First-principles data

a-In-Al-Zn-O (In:Al:Zn = 3:1:2) containing an H_i defect, +1 charge state, OH with O bonded to Zn×2 (1.99/2.06 Å) and In (2.35 Å), d(H···O) = 1.92 Å to the next O by r2SCAN (remark: a learned potential made the glass; this method's wavenumbers just missed their lab check) → O-H stretching mode frequency (harmonic) 3351 cm⁻¹, O–H bond distance 0.984 Å, Bader charge on H 0.60 e
interstitial H in amorphous In-Mg oxide (In:Mg = 5:1), charge -1, as a hydroxyl whose O is bonded to Mg at 2.10 Å, In at 2.16 Å, In at 2.37 Å, with the next O 1.71 Å from H by r2SCAN (remark: a learned potential made the glass; this method's wavenumbers just missed their lab check) → O-H stretching mode frequency (harmonic) 3136 cm⁻¹, O–H bond distance 0.995 Å, Bader charge on H 0.61 e
hydrogen interstitial defect in a-In-Sc-O, In/Sc = 5/1, -1 charge, hydroxyl H on an O linked to Sc at 2.13, 2.15, 2.57 Å, next O at 1.61 Å from H by r2SCAN (remark: a learned potential made the glass; this method's wavenumbers just missed their lab check) → O-H stretching mode frequency (harmonic) 2873 cm⁻¹, O–H bond distance 1.007 Å, Bader charge on H 0.61 e